Simulation summary

| formula | system | functional | remark | ¹¹⁵In quadrupolar coupling constant C_Q [MHz] |
|---|---|---|---|---|
| a-InGaZnO4 obtained at a quenching rate of 270 K ps⁻¹ | In atom (bonded to 5 O at 2.04 to 2.41 Å), defect-free, melt-quenched sample 6 | HSE06 on r2SCAN geometries | such values missed their lab check, which had only other elements; a learned potential made the glass | 251 |